## HfO2 [P42/nmc], La on Hf's site
DD-RSH-CAM results
remark: this charge state isn't settled
distance from the La atom to its nearest neighbour, O (charge +1): 2.31 Å
displacement of the La atom from the lattice site (charge +1): 0.04 Å
distance from the La atom to its nearest neighbour, O (charge -1): 2.34 Å
displacement of the La atom from the lattice site (charge -1): 0.02 Å
distance from the La atom to its nearest neighbour, O (charge -2): 2.35 Å
displacement of the La atom from the lattice site (charge -2): 0.07 Å

## MgAl2O4 spinel [Fd-3m], La_{Mg} defect
r2SCAN results
distance from the La atom to its nearest neighbour, O (charge +1): 2.16 Å
displacement of the La atom from the lattice site (charge +1): 0.01 Å

## rhombohedral YOF [R-3m], La on Y's site
r2SCAN results
remark: this charge state isn't settled
distance from the La atom to its nearest neighbour, O (charge -2): 2.36 Å
displacement of the La atom from the lattice site (charge -2): 0.12 Å

## wurtzite BeO [P6_3mc], La_{Be} defect
DD-RSH-CAM results
remark: this charge state isn't settled
distance from the La atom to its nearest neighbour, O (charge +2): 2.12 Å
displacement of the La atom from the lattice site (charge +2): 0.06 Å
distance from the La atom to its nearest neighbour, O (charge +1): 2.13 Å
displacement of the La atom from the lattice site (charge +1): 0.06 Å
distance from the La atom to its nearest neighbour, O (charge 0): 2.19 Å
displacement of the La atom from the lattice site (charge 0): 0.10 Å

## monoclinic ZrO2 [P21/c], La on Zr's site
DD-RSH-CAM results
distance from the La atom to its nearest neighbour, O (charge +1): 2.24 Å
displacement of the La atom from the lattice site (charge +1): 0.22 Å
distance from the La atom to its nearest neighbour, O (charge -1): 2.25 Å
displacement of the La atom from the lattice site (charge -1): 0.12 Å

## tungsten oxide (WO3) [P2_1/c], La_{W} defect
DD-RSH-CAM results
remark: this charge state isn't settled
distance from the La atom to its nearest neighbour, O (charge -3): 2.20 Å
displacement of the La atom from the lattice site (charge -3): 0.18 Å

## ordered Hf0.5Zr0.5O2 [P-1], La_{Hf} defect, atomically ordered alloy
r2SCAN results
distance from the La atom to its nearest neighbour, O (charge +1): 2.23 Å
displacement of the La atom from the lattice site (charge +1): 0.22 Å
distance from the La atom to its nearest neighbour, O (charge 0): 2.24 Å
displacement of the La atom from the lattice site (charge 0): 0.19 Å

## ferroelectric LiNbO3, La_{Li} defect
r2SCAN results
distance from the La atom to its nearest neighbour, O (charge +3): 2.26 Å
displacement of the La atom from the lattice site (charge +3): 0.57 Å
distance from the La atom to its nearest neighbour, O (charge +2): 2.26 Å
displacement of the La atom from the lattice site (charge +2): 0.56 Å

## B-Ta2O5 [C2/c], La on Ta's site
HSE06 results
distance from the La atom to its nearest neighbour, O (charge +4): 2.23 Å
displacement of the La atom from the lattice site (charge +4): 0.58 Å
distance from the La atom to its nearest neighbour, O (charge +2): 2.24 Å
displacement of the La atom from the lattice site (charge +2): 0.45 Å
distance from the La atom to its nearest neighbour, O (charge 0): 2.25 Å
displacement of the La atom from the lattice site (charge 0): 0.45 Å

## quartz-type GeO2, La_{Ge} defect
HSE06 results
remark: this charge state isn't settled
distance from the La atom to its nearest neighbour, O (charge +3): 2.15 Å
displacement of the La atom from the lattice site (charge +3): 2.05 Å
distance from the La atom to its nearest neighbour, O (charge +1): 2.19 Å
displacement of the La atom from the lattice site (charge +1): 1.47 Å
distance from the La atom to its nearest neighbour, O (charge -1): 2.22 Å
displacement of the La atom from the lattice site (charge -1): 0.31 Å

## YAG (Y3Al5O12) [Ia-3d], La_{Y} defect
r2SCAN results
remark: this charge state isn't settled
distance from the La atom to its nearest neighbour, O (charge +1): 2.37 Å
displacement of the La atom from the lattice site (charge +1): 0.02 Å

## Pb2ZrTiO6 [R3m], La on Pb's site, on the 3a site with 9 O neighbours at a mean 2.77 Å
DD-RSH-CAM results
distance from the La atom to its nearest neighbour, O (charge +1): 2.48 Å
displacement of the La atom from the lattice site (charge +1): 0.12 Å
distance from the La atom to its nearest neighbour, O (charge 0): 2.47 Å
displacement of the La atom from the lattice site (charge 0): 0.14 Å